First-principles data

## Cu15B16HSe31S (P1)
r2SCANh results
calculated energy band gap: 2.32 eV

## Sr16Ta7MoO24N7F (Pm)
r2SCAN meta-GGA results
calculated energy band gap: 0.72 eV

## Sc3Zn3N (Fd-3m)
r2SCAN meta-GGA results
calculated energy band gap: 0.00 eV

## CsAgHfSe3 (P21/m)
DD-RSH-CAM with spin-orbit coupling results
calculated energy band gap: 1.73 eV

## Si39BC39As (P1)
DD-r2SCANH with spin-orbit coupling results
calculated energy band gap: 3.24 eV

## TlIn16Se7S16 (Pmm2)
HSEsol results
calculated energy band gap: 1.00 eV

## TlAgMgCdSe4 (P2221)
HSE06 hybrid DFT results
calculated energy band gap: 0.85 eV

## Rb3SbTe3 (P213)
r2SCAN+rVV10 results
calculated energy band gap: 1.99 eV

## TlIn15Sn16O56 (R-3m)
HSE06 hybrid DFT results
calculated energy band gap: 1.85 eV

## La2Ti3O9 (I23)
HSE06 hybrid DFT results
calculated energy band gap: 3.46 eV

## Tl4Ca8FeTiTa10O39 (P1)
HSE06 hybrid DFT results
calculated energy band gap: 1.84 eV

## CsLu2CuTeSe3 (Cmcm)
HSE06 hybrid DFT results
calculated energy band gap: 1.34 eV

## Mo41C38 (Imm2)
DFT (PBEsol) results
calculated energy band gap: 0.00 eV

## LiHgAl3Si3O12 (P-3)
HSE06 hybrid DFT results
calculated energy band gap: 4.52 eV

## Nd5Pt3 (P63/mcm)
r2SCAN meta-GGA results
remark: 4f levels left out
calculated energy band gap: 0.00 eV

## beta-plumbous oxide
HSE06+D3 results
calculated energy band gap: 2.94 eV
measured: band gap 2.8 eV (massicot (β), approximate value)